Computed values

Compound & System & Functional & Remark & Result \\
\hline
originally adsorbate-free Si(111) in the (2×2) adatom/rest-atom reconstruction, with 5.2 F nm⁻² added by adsorption & reaction F(g) → F(surface), 1.53 nm² slab cell & RPBE//r2SCAN+rVV10 & r2SCAN+rVV10 missed its lab check on metals; a rebuilt layer, which a real surface needn't reach & mean energy change of the reaction on going from zero to this coverage -5.30 eV \\
initially bare Ir(100), after adsorbing 13.6 Cl per nm² & reaction HCl(g) → Cl(surface) + 1/2 H2(g), 1.18 nm² cell & rev-vdW-DF2//r2SCAN+rVV10 & r2SCAN+rVV10 missed its lab check; a rebuilt layer, which a real surface needn't reach & mean energy change of the reaction on going from zero to this coverage -0.52 eV \\
GaN(10-10) whose top Ga and N atoms bear one F and one H respectively, with 3 F substituted for each of 3.0 N per nm² & reaction N(surface) + 3/2 F2(g) → 3 F(surface) + 1/2 N2(g), 0.99 nm² slab cell & RPBE//r2SCAN+rVV10 & not checked against measurements; a rebuilt layer, which a real surface needn't reach & mean energy change of the reaction on going from zero to this coverage -7.94 eV \\
initially bare tetragonal SrTiO3(001), SrO-ended, after adsorbing 9.9 HCl per nm² & reaction HCl(g) → HCl(surface, split or whole), 1.21 nm² cell & HSE06//r2SCAN+rVV10 & not checked against measurements; a rebuilt layer, which a real surface needn't reach & mean energy change of the reaction on going from zero to this coverage -1.64 eV; ΔEr averaged over the coverage interval starting at 7.4 nm⁻² and ending at this coverage -1.06 eV \\
Cl/InP(110) with 10.9 Cl atoms nm⁻² adsorbed on the originally clean surface & reaction 1/2 Cl2(g) → Cl(surface), 1.47 nm² slab cell & rev-vdW-DF2//r2SCAN+rVV10 & r2SCAN+rVV10 missed its lab check on metals; a rebuilt layer, which a real surface needn't reach & mean energy change of the reaction on going from zero to this coverage -1.61 eV; ΔEr averaged over the coverage interval starting at 8.2 nm⁻² and ending at this coverage -1.57 eV \\
hydroxylated monoclinic ZrO2(001), with 7.5 bridging OH per nm², after replacing 0.9 OH per nm² by Br & reaction OH(surface) + HBr(g) → Br(surface) + H2O(g), 1.07 nm² cell & r2SCAN+rVV10 & not checked against measurements & mean energy change of the reaction on going from zero to this coverage 0.02 eV \\
4H-SiC(000-1)–H (one H per topmost C) after F substitution at 6.1 sites per nm² & reaction H(surface) + 1/2 F2(g) → F(surface) + 1/2 H2(g), 0.98 nm² slab cell & rev-vdW-DF2//r2SCAN+rVV10 & r2SCAN+rVV10 missed its lab check on metals; a rebuilt layer, which a real surface needn't reach; on the hexagonally stacked one of this polytype's two terraces & mean energy change of the reaction on going from zero to this coverage -2.30 eV \\
(2×1) Ge(100) with H on every dimer atom, one each, after 1.6 nm⁻² of the H is displaced by Br & reaction H(surface) + 1/2 Br2(g) → Br(surface) + 1/2 H2(g), 1.28 nm² slab cell & rev-vdW-DF2//r2SCAN+rVV10 & r2SCAN+rVV10 missed its lab check on metals & mean energy change of the reaction on going from zero to this coverage -1.36 eV \\
F/GaAs(110) with 22.2 F atoms nm⁻² adsorbed on the originally clean surface & reaction HF(g) → F(surface) + 1/2 H2(g), 1.35 nm² slab cell & RPBE//r2SCAN+rVV10 & r2SCAN+rVV10 missed its lab check on metals; a rebuilt layer, which a real surface needn't reach & mean energy change of the reaction on going from zero to this coverage -0.22 eV \\
Rh(100) slab, initially bare, with Cl surface coverage of 10.5 atoms per square nanometre & reaction HCl(g) → Cl(surface) + 1/2 H2(g), 1.15 nm² slab cell & RPBE//r2SCAN+rVV10 & r2SCAN+rVV10 missed its lab check; r2SCAN+rVV10's magnetism here may be an artefact & mean energy change of the reaction on going from zero to this coverage -0.23 eV \\
rutile GeO2 with 2.8 substitutions per nm² (2 Cl for one O) on its originally clean (110) facet & reaction O(surface) + 2 HCl(g) → 2 Cl(surface) + H2O(g), 1.07 nm² slab cell & HSE06//r2SCAN+rVV10 & not checked against measurements; sensitive to the slab's thickness & mean energy change of the reaction on going from zero to this coverage -0.77 eV; ΔEr averaged over the coverage interval starting at 1.9 nm⁻² and ending at this coverage -0.50 eV \\
Pd(111) slab, initially bare, with Br surface coverage of 5.1 atoms per square nanometre & reaction 1/2 Br2(g) → Br(surface), 0.79 nm² slab cell & r2SCAN+rVV10 & this method missed its lab check; its electronic state is in doubt; r2SCAN+rVV10's magnetism here may be an artefact & mean energy change of the reaction on going from zero to this coverage -2.08 eV; ΔEr averaged over the coverage interval starting at 3.8 nm⁻² and ending at this coverage -1.95 eV \\